Computed values

r²SCAN + Boltzmann transport with a constant mean free path run on KAu₃Sn₃ (Pmmn, no. 59), r2SCAN structure, axes a < b < c (remark: this method missed its lab check; the bands' parts of the mean Hall coefficient nearly cancel, so unequal scattering could change even its sign) finished: apparent charge-carrier density from the modulus of the mean Hall constant at 295 K = 7.11 ×10²² cm⁻³, Hall mobility at 295 K divided by the mean free path in nm = 0.428 cm2/V·s
LAK run on Pt₅AgSi (P4/mmm, no. 123) (remark: not checked against measurements) finished: resistivity–mean free path product for transport along a, constant-λ approximation = 8.81 ×10⁻¹⁶ Ω m², c-axis ρ₀λ figure of merit in the constant-mean-free-path approximation = 7.97 ×10⁻¹⁶ Ω m², direction-averaged ρ₀λ product (constant mean free path approximation) = 8.51 ×10⁻¹⁶ Ω m²